CuInGe (F-43m) was studied in GGA-PBEsol, where its bulk modulus equals 71 GPa.

Within GGA-PBEsol, Ru3Al5 (Pmm2) is found to have a bulk modulus of 165 GPa.

Within GGA-PBEsol, Cs2NaLiS2 (P-4m2) is found to have a bulk modulus of 24 GPa.

Within PET-OMat-S (machine-learned potential), CdAl2 (Fm-3m) is found to have a bulk modulus of 57 GPa.

Within GGA-PBEsol, Ba4PI2Br3 (Cm) is found to have a bulk modulus of 16 GPa.

Within GGA-PBEsol, V2TaIr (P42/mmc) is found to have a bulk modulus of 254 GPa.

Within PET-OMat-S (machine-learned potential), MgLaCu2P2 (P-3m1) is found to have a bulk modulus of 90 GPa.

Within PET-OMAD-S (machine-learned potential), HfSnGe2O8 (Cmmm) is found to have a bulk modulus of 214 GPa.

Within r²SCAN, AuGeBi (P3m1) is found to have a bulk modulus of 30 GPa.

TaSi3Ge4 (R3m) was studied in PET-OMAD-S (machine-learned potential), where its bulk modulus equals 79 GPa.

Within PET-OMAD-S (machine-learned potential), TaTiAu8 (Cmmm) is found to have a bulk modulus of 163 GPa.

ordered Ga2.5Al0.5N2As (P3m1) was studied in GGA-PBEsol, where its bulk modulus equals 119 GPa.